Calculated properties

trigonal Hg2PBr (P3m1, no. 156)
functional: PBEsol+D3(BJ)
DOS within ~0.2 eV of E_F: 0.271 states/eV per atom
average electron speed at the Fermi level: 6.745 10⁵ m/s

orthorhombic MnFeNi2 (Pmmm, no. 47)
functional: PW91
formation energy per atom: -0.1 eV per atom